{"formula": "a-InGaZnO4 at a low density of 5.53 g/cm³", "case": "O atom (bonded to 1 In and 2 Zn; 2.63 Å from the defect) at interstitial H (charge -1; as H on metal; nearest metals Ga at 1.7 Å, Zn at 1.8 Å, Zn at 2.1 Å, Zn at 3.3 Å and Ga at 3.7 Å)", "xc": "r2SCAN meta-GGA", "remark": "not checked against measurements; a learned potential made the glass; usually not the lowest form at this charge; includes a lasting rearrangement of the glass; without the cell's charged background, about 0.2 eV higher per unit of positive charge; with the core hole its sign may differ", "initial-state O 1s core-level shift (CLS) from the mean O binding energy in the defect-free film [eV]": -1.14, "O 1s BE shift (initial state only, same atom, defective minus pristine) [eV]": -0.02}